Simulation summary

Calculations on a (112̄0)-oriented surface of PbHCl (P6₃/mmc, hexagonal) (5.9 Å thick film) with PBEsol yield an ionisation energy of 4.17 eV. Calculations on RhNiAl2 (P4/mmm) with PBE yield a lowest ω_opt(Γ) (< 0 if imaginary) of 145.5 cm^-1. With r2SCAN, we obtain for a (100)-oriented surface of SnGeO₄ (Cmmm, orthorhombic) (16.3 Å thick film) a calculated band gap Eg of 0.92 eV. With PBE, we obtain for Y substituting for Mg in MgZn2O3 (Pmm2) (1 in 8) (remark: doubtful: it includes the strain energy of another functional's geometry) an energy of substitution of -0.92 eV.